monoclinic CeLaN₄Y₂ (space group No. 10) by HSE06 => calculated band gap 0.0 eV
orthorhombic In₂STe₂ (space group No. 44) by HSE06 => calculated band gap 1.8 eV
triclinic Cs₂(C₆HO₄Cl₂)₂(C₆H₂O₄Cl₂)·6H₂O (space group No. 2) by r2SCAN+rVV10 => average Cs Bader charge 0.91 e, average H Bader charge 0.65 e, average C Bader charge 0.62 e, average O Bader charge -1.22 e, average Cl Bader charge -0.21 e
tetragonal Cr₂F₂ORa₂Se₂ (space group No. 139) by r²SCAN => distance between the nearest chromium and oxygen atoms 2.11 angstrom, distance between the nearest radium and fluorine atoms 2.70 angstrom, distance between the nearest chromium and selenium atoms 2.76 angstrom
ZrTi2Pd4Sb4 (space group I-42m) by HSE06 => calculated band gap 1.0 eV
monoclinic CrK₄N₂O₁₀ (space group No. 14) by r²SCAN => effective mass of electrons 42.00 m_0
orthorhombic Ag₃Ba₃Mg₈ (space group No. 71) by r²SCAN => average Ba Bader charge 1.10 e, average Mg Bader charge 0.49 e, average Ag Bader charge -2.42 e
trigonal F₆KNaRu (space group No. 163) by r²SCAN => VBM offset between the two spin channels 0.72 eV, fully spin-polarised energy range at the bottom of the conduction band 1.91 eV
C14H20Br2O2 (space group P21/c) by r2SCAN+rVV10 => electric field gradient V_zz at O 17.2 ×10²¹ V/m², asymmetry parameter of the electric field gradient at O 0.73, O quadrupolar coupling constant C_Q (absolute value) 10.6 MHz, O NQR frequency ν_NQR (highest line) 2.94 MHz, electric field gradient V_zz at Br 76.5 ×10²¹ V/m², asymmetry parameter of the electric field gradient at Br 0.12
Cs2MnPo2 (space group Ibam) by r2SCAN+rVV10 => separation of the two highest valence bands in the VBM spin channel 0.04 eV
monoclinic Ag₂CoF₆Zn (space group No. 14) by HSE06 => calculated direct band gap 2.99 eV
ScRh4CuGa2 (space group P4/mmm) by r²SCAN => Ga 4s electron count per atom (filled states) 1.2, normalized first moment of the occupied Ga 4s projected density of states about E_F -7.08 eV, Ga 4p electron count per atom (filled states) 2.2, normalized first moment of the occupied Ga 4p projected density of states about E_F -3.57 eV